Calculated properties

We ran DFT-PBEsol on triclinic F6NiSc [P-1] (cell parameters taken from ScPtF6) (remark: doubtful: the cell isn't fully relaxed) and found that its DOS near EF (about ±0.2 eV) is 0.507 states/eV per atom, its electron spin polarization in an energy window around EF is 87.39 % and its maximum local spin moment is 0.835 μ_B.
We ran DFT (r2SCAN) on BaAlCu2 [R3m] and found that its DOS near EF (about ±0.2 eV) is 0.646 states/eV per atom, its average vF is 4.737 10⁵ m/s, its direction-averaged Drude plasma frequency is 4.928 eV, its intraband plasma energy for polarisation parallel to the basal plane is 5.810 eV, its c-axis unscreened plasma energy is 2.314 eV and its orientationally averaged ρλ figure of merit is 13.77 10⁻¹⁶ Ω m².
We ran r²SCAN+rVV10 on cubic MgNiRuZr [F-43m] and found that its DOS near EF (about ±0.2 eV) is 0.298 states/eV per atom, its average vF is 3.720 10⁵ m/s, its direction-averaged Drude plasma frequency is 2.783 eV and its orientationally averaged ρλ figure of merit is 25.13 10⁻¹⁶ Ω m².
When tetragonal NbNi4 [I4/m] is calculated with DFT (r2SCAN), the DOS near EF (about ±0.2 eV) is 1.148 states/eV per atom.